DFT results

formula & system & method & remark & log10(r_net / s⁻¹) per site at 150 °C, competing reactions neglected & log10(r_net / s⁻¹) per site at 250 °C, competing reactions neglected & log10(r_net / s⁻¹) per site at 350 °C, competing reactions neglected & log10(r_net / s⁻¹) per site at 450 °C, competing reactions neglected \\
\hline
SiO2 (amorphous, 4.1 surface F per nm²) & reaction aniline → NHPh* + H* (by N-H scission, opening one of the surface's Si-O bonds), 1.45 nm² cell, gas at 10 Pa & transition-state theory on rev-vdW-DF2//r²SCAN+rVV10 & this method missed its lab check on sticking probabilities; one patch of a glass that a learned potential made; the product can fall back, so it assumes a further step that takes 1 s; the slab has a lower form; with estimated vibrations & -11.7 & -12.2 & -12.5 & -12.7 \\